Calculated properties

compound & space group & system & functional & result \\
\hline
monoclinic TlTeI$_{3}$ & P2$_{1}$/c & temperature: 900, bands: hse06, carriers: holes, doping: 19 & AMSET without the carriers' screening of phonons (r2SCAN's bands fitted to HSE06's, with spin-orbit coupling) & mobility of holes at 900 K by AMSET 1 cm²/(V s); mobility of holes at 900 K by AMSET along the second-best axis 0.0 cm²/(V s); share of polar phonons in the pure crystal's scattering of holes at 900 K 92 %; rate at which polar phonons scatter holes in the pure crystal at 900 K 1037.1 per ps; mobility with 10¹⁹ holes per cm³ at 900 K by AMSET 1 cm²/(V s); conductivity with 10¹⁹ holes per cm³ at 900 K by AMSET 1 S/cm \\
rhombohedral Rb$_{4}$CdCl$_{6}$ & R-3c & - & AMSET without the carriers' screening of phonons (r2SCAN's bands fitted to HSE06's, with spin-orbit coupling) & mobility of holes at 900 K by AMSET 0.0 cm²/(V s); peak power factor with holes at 900 K by AMSET 0.2 μW/(cm K²); Seebeck coefficient with 10¹⁹ holes per cm³ at 900 K by AMSET 644 μV/K; peak figure of merit with holes at 900 K for an assumed lattice 0.02; mobility of holes at 900 K by AMSET along the second-best axis 0.0 cm²/(V s); rate at which polar phonons scatter holes in the pure crystal at 900 K 3439.5 per ps \\
rhombohedral ZnAlAsSe & R3m & - & AMSET without the carriers' screening of phonons (r2SCAN's bands fitted to HSE06's, with spin-orbit coupling) & mobility of holes at 900 K by AMSET 14 cm²/(V s); peak power factor with holes at 900 K by AMSET 21.6 μW/(cm K²); Seebeck coefficient with 10¹⁹ holes per cm³ at 900 K by AMSET 457 μV/K; peak figure of merit with holes at 900 K for an assumed lattice 0.86; mobility of holes at 900 K by AMSET along the second-best axis 18 cm²/(V s); rate at which polar phonons scatter holes in the pure crystal at 900 K 156.8 per ps \\
monoclinic MgTeO$_{4}$ & P2$_{1}$/c & temperature: 900, bands: hse06, carriers: holes, doping: 19 & AMSET without the carriers' screening of phonons (r2SCAN's bands fitted to HSE06's, with spin-orbit coupling) & mobility of holes at 900 K by AMSET 1 cm²/(V s); mobility of holes at 900 K by AMSET along the second-best axis 1 cm²/(V s); share of polar phonons in the pure crystal's scattering of holes at 900 K 99 %; rate at which polar phonons scatter holes in the pure crystal at 900 K 924.4 per ps; mobility with 10¹⁹ holes per cm³ at 900 K by AMSET 1 cm²/(V s); conductivity with 10¹⁹ holes per cm³ at 900 K by AMSET 1 S/cm \\